[ωB97X-D3(BJ)] gaseous ZrCl2(NEt2), name: dichloro(diethylamido)zirconium: shortest Zr–Cl bond length (central atom to ligand) = 2.358 Å, longest Zr(center)–Cl(ligand) distance = 2.372 Å, Zr-N internuclear distance = 1.993 Å, angle between two Zr–Cl bonds = 121 deg, minimum bond angle θ(Cl–Zr–N) = 118 deg, widest Cl–Zr–N angle = 120 deg
[PBE0-D3(BJ)] gaseous ZrCl3(dmae), dmae: 2-dimethylaminoethoxo: shortest Zr-Cl distance, centre to ligand = 2.363 Å, upper end of the range of central Zr to ligand Cl distances = 2.381 Å, Zr-O internuclear separation (center-ligand) = 1.927 Å, Zr-N internuclear separation (center-ligand) = 2.512 Å, intrinsic atomic orbital charge on the central Zr = 1.38 e, q(Zr) of the central atom from Bader analysis = 2.47 e